{"formula": "Na2S3", "sg": "Fdd2", "xc": "r2SCAN meta-GGA", "density [g/cm^3]": 1.844, "average nearest-neighbor distance [Å]": 2.373, "a-axis length [Å]": 10.46, "cell parameter along the b axis [Å]": 21.48, "average nearest-neighbor distance at the 3-coordinate Na site [Å]": 2.808}
{"formula": "ordered ZnSn0.5Si0.5SbP", "sg": "P1", "xc": "HSE06 hybrid DFT", "density [g/cm^3]": 4.872, "average nearest-neighbor distance [Å]": 2.416, "a-axis length [Å]": 5.866, "cell parameter along the b axis [Å]": 5.880, "cell length c [Å]": 7.051, "average distance from P to its 4 nearest neighbors [Å]": 2.406}
{"formula": "Ag2MnInO4", "sg": "C2/m", "xc": "DFT (PBEsol)", "density [g/cm^3]": 7.021, "average nearest-neighbor distance [Å]": 2.021, "a-axis length [Å]": 5.326, "cell parameter along the b axis [Å]": 3.211, "cell length c [Å]": 12.44, "lattice parameter β (conventional cell) [°]": 91.56}
{"formula": "Cu2Mg3Rh", "sg": "P4/mmm", "xc": "r2SCAN meta-GGA", "density [g/cm^3]": 5.564, "average nearest-neighbor distance [Å]": 2.685, "a-axis length [Å]": 3.117, "cell length c [Å]": 9.306, "average nearest-neighbor distance at the 14-coordinate Rh site [Å]": 2.846}